Calculated properties

Calculations on the scandium indium aluminum nitride Sc₄InAl₂N₇ [R3̄m] with hybrid DFT (HSE06) (remark: doubtful: it includes the strain energy of another functional's geometry) yield a formation energy of -1.5 eV/atom.